formula	case	theory	remark	Bader charge of the attacked Sn [e]	Bader charge of the leaving O [e]	Bader charge of the molecule's attacking H [e]	Bader charge of the transferred H [e]
ZnSnO<sub>3</sub> glass	reaction Sn-O + H2 → Sn-H + H-O of one molecule with one Sn-O bond, at one 1.96 Å bond picked for a low product, with the attacked Sn bonded to 5 O, and the leaving O to 1 Sn and 2 Zn at angles of 110° and 112° to the bond, with the molecule beside it, before it reacts	r²SCAN+rVV10	a learned potential made the glass	2.45	-1.24	0.03	-0.05